Simulation summary

[r2SCAN ΔSCF on r2SCAN+rVV10 geometries] bare monoclinic ZrO2(-111), surface Zr atom (bonded to 6 O, and to O of the adsorbate; 0.8 Å below the adsorbate-free surface's top heavy atom; one of 2 alike) beside intact adsorbed acetic acid, coverage 0.75 per nm² (remark: its lab check passed, but had no case like this; at best metastable, as a reacted form is lower; less sure for a transition metal in a compound): zirconium 3d5/2 core-electron binding energy shift (ΔCEBE) from the same level in the substrate = -0.09 eV, initial-state term of ΔE_B(Zr 3d5/2) relative to the substrate line = -0.27 eV, final-state relaxation term in BE(Zr 3d5/2) − BE(substrate Zr 3d5/2) = 0.18 eV
[HSE06 ΔSCF on r2SCAN+rVV10 geometries] OH-terminated amorphous SiO2 (4.1 OH nm⁻²), Zr atom (in Cl2Zr; bonded to 2 Cl, and to 2 O of the surface) of the adsorbed product of the step O-H* + O-ZrCl3* → (O)2ZrCl2* + HCl (earlier: ZrCl4 binds at O-H and loses Cl as HCl), coverage 0.69 per nm² (remark: not checked against measurements; one small patch, and a learned potential made the glass; the surface is metastable, as it has a lower form; the product may have lower forms; less sure for a transition metal in a compound): Zr 3d5/2 CLS relative to Zr coordinated to 4 Cl in an isolated ZrCl4 molecule = -0.73 eV
[r2SCAN ΔSCF on r2SCAN+rVV10 geometries] bare, unpassivated (0001) surface of the α polymorph of Al2O3, Zr atom (bonded to 4 N, and to 3 O of the surface) of intact adsorbed Zr(NMe2)4, coverage 0.73 per nm² (remark: not checked against measurements; less sure for a transition metal in a compound): core-level Zr 3d5/2 binding-energy shift (relative to Zr bonded to 4 N in gaseous Zr(NMe2)4) = 1.76 eV, initial-state part of the Zr 3d5/2 shift (relative to Zr bonded to 4 N in gaseous Zr(NMe2)4) = 2.73 eV, final-state (screening) part of the Zr 3d5/2 shift (relative to Zr bonded to 4 N in gaseous Zr(NMe2)4) = -0.97 eV